crystal & symmetry & system & functional & remark & defect formation energy [eV] \\
\hline
Ag$_{2}$In$_{3}$Bi & Fmm2 & neutral $\mathrm{Bi_{In}}$ (next to 4 Ag, 3 Bi and 8 In), 36-atom simulation cell, with respect to the elemental phases & r2SCAN+rVV10 & - & 0.42 \\
BaScAuSe$_{3}$ & P2$_{1}$/m & neutral $\mathrm{Au_{Se}}$ (next to 3 Au, 2 Ba and 1 Sc), 24-atom simulation cell, with respect to the elemental phases & HSE06 hybrid DFT & doubtful: it includes the strain energy of another functional's geometry & 2.25 \\
YPt$_{3}$P & Pm & neutral $\mathrm{V_{Pt}}$ (9-fold site), 30-atom simulation cell, with respect to the elemental phases & GAM & doubtful: it includes the strain energy of another functional's geometry & 1.60 \\
Sn3Si2 & Imma & neutral Si vacancy (site 2 of 2), 30-atom cell, Sn-rich & AM05 & doubtful: it includes the strain energy of another functional's geometry & 2.02 \\
Mg$_{2}$SnGeN$_{4}$ & Pc & neutral $\mathrm{V_{Sn}}$, 32-atom simulation cell, with respect to the elemental phases & r2SCAN+D3(BJ) & doubtful: it includes the strain energy of another functional's geometry & 7.79 \\
Ta$_{2}$Mo & P$\bar{3}$m1 & neutral $\mathrm{V_{Mo}}$, Ta-rich case, periodic cell with 36 atoms & DFT (PBEsol) & - & 3.36 \\
BaGa$_{2}$B$_{2}$O$_{7}$ & Cmcm & neutral $\mathrm{V_{B}}$, 24-atom simulation cell, with respect to the elemental phases & PET-OMat-S (machine-learned potential) & - & 10.43 \\
Ba$_{3}$MgFe$_{2}$O$_{9}$ & P$\bar{3}$m1 & neutral $\mathrm{V_{Ba}}$ (site 2 of 2), 30-atom simulation cell, with respect to the elemental phases & r2SCAN meta-GGA & - & 9.46 \\
ZrTiPd & P4/mmm & neutral $\mathrm{V_{Ti}}$, 54-atom simulation cell, with respect to the elemental phases & MS-PBEl & doubtful: it includes the strain energy of another functional's geometry & 2.75 \\
Ca$_{5}$Y$_{3}$S$_{8}$ & R$\bar{3}$m & neutral $\mathrm{V_{Ca}}$ (site 2 of 3), 32-atom simulation cell, with respect to the elemental phases & DFT-LDA & doubtful: it includes the strain energy of another functional's geometry & 2.68 \\
La$_{8}$GeTe$_{4}$S$_{3}$ & R$\bar{3}$m & neutral $\mathrm{V_{Te}}$ (site 1 of 2), 32-atom simulation cell, with respect to the elemental phases & r2SCAN meta-GGA & - & 4.07 \\
In3Ga3As4Sb2 & Pm & neutral In-on-Ga antisite (site 2 of 3), 24-atom cell, from the pure elements & rev-vdW-DF2 & doubtful: it includes the strain energy of another functional's geometry & 0.34 \\
ordered Al$_{0.5}$Ga$_{0.5}$N & P3m1 & neutral $\mathrm{V_{Al}}$ (site 1 of 2), 32-atom simulation cell, with respect to the elemental phases & DFT (PBEsol) & doubtful & 9.08 \\
ScSe & P63/mmc & neutral O interstitial, 36-atom cell, Sc-rich & r2SCAN meta-GGA & doubtful: it includes the strain energy of another functional's geometry & -2.83 \\
Sr3LaPd4 & P4/mmm & neutral La vacancy, 32-atom cell, from the pure elements & PET-OMAD-S (machine-learned potential) & - & 3.14 \\
Ba$_{2}$Bi$_{2}$Se$_{5}$ & P$\bar{3}$m1 & neutral $\mathrm{Bi_{Se}}$ (next to 6 Ba), 36-atom simulation cell, with respect to the elemental phases & PET-OMat-S+D3(BJ) (machine-learned potential) & - & 3.61 \\
Mo$_{3}$VTe$_{8}$ & P$\bar{6}$m2 & neutral $\mathrm{v_{Mo}}$ (site 1 of 2), 36-atom simulation cell, with respect to the elemental phases & r2SCAN+rVV10 & - & 3.87 \\
AsS & C2/m & neutral $\mathrm{V_{S}}$, As-rich case, periodic cell with 36 atoms & PET-MAD-S 1.6 (machine-learned potential) & doubtful: it includes the strain energy of another functional's geometry & 1.43 \\
ThPt4Ge12 & Im-3 & neutral Th interstitial, 34-atom cell, from the pure elements & r2SCAN meta-GGA & - & 0.26 \\
Ga$_{3}$PSb$_{2}$ & R3 & neutral $\mathrm{Ga_{Sb}}$ (site 2 of 2), 24-atom simulation cell, with respect to the elemental phases & SCAN+rVV10 & doubtful: it includes the strain energy of another functional's geometry & 1.26 \\
LaPdAuSn$_{2}$ & P$\bar{1}$ & neutral $\mathrm{La_{Pd}}$, 30-atom simulation cell, with respect to the elemental phases & DFT (PBEsol) & - & 2.74 \\
Ga$_{3}$AlP$_{3}$Sb & Pmm2 & neutral $\mathrm{P_{Sb}}$, 32-atom simulation cell, with respect to the elemental phases & r2SCAN meta-GGA & - & -0.83 \\
KBaTa$_{2}$O$_{6}$ & Fm$\bar{3}$m & neutral $\mathrm{V_{Ta}}$, 30-atom simulation cell, with respect to the elemental phases & r2SCAN+SOC & doubtful: it includes the strain energy of another functional's geometry & 9.68 \\
ScPd$_{14}$Zn & P4/mmm & neutral $\mathrm{V_{Pd}}$ (site 4 of 5), 32-atom simulation cell, with respect to the elemental phases & r2SCAN meta-GGA & - & 1.19 \\
Sc$_{2}$MnPt$_{9}$ & P4/mmm & neutral $\mathrm{V_{Pt}}$ (site 4 of 4), 24-atom simulation cell, with respect to the elemental phases & r2SCAN meta-GGA & - & 1.59 \\
In2GaP2As & I-4m2 & neutral Li interstitial, 30-atom cell, from the pure elements & WC & doubtful: it includes the strain energy of another functional's geometry & -0.01 \\
MgCd$_{2}$Hg$_{2}$Te$_{5}$ & Cm & neutral $\mathrm{Hg_{i}}$, 30-atom simulation cell, with respect to the elemental phases & DFT (PBEsol) & - & 0.98 \\
Mo2S3Te & P2/m & neutral S interstitial, 24-atom cell, from the pure elements & SCAN+rVV10 & doubtful: it includes the strain energy of another functional's geometry & 1.26 \\
In6NPAs4 & Pm & neutral In vacancy (site 5 of 6), 24-atom cell, from the pure elements & MS1 & doubtful: it includes the strain energy of another functional's geometry & 2.45 \\
MoIr$_{6}$Rh & P$\bar{6}$m2 & neutral $\mathrm{V_{Ir}}$ (site 1 of 2), 24-atom simulation cell, with respect to the elemental phases & HSE06 hybrid DFT & doubtful: it includes the strain energy of another functional's geometry & 1.92 \\
Ba$_{4}$Mg$_{5}$La & P4/mmm & neutral $\mathrm{H_{i}}$, 40-atom simulation cell, with respect to the elemental phases & DFT (PBEsol) & - & -0.58 \\
InAl8 & I4/mmm & neutral Al vacancy (next to 11 Al and 1 In), 27-atom cell, Al-rich & vdW-DF2 & doubtful & -0.35 \\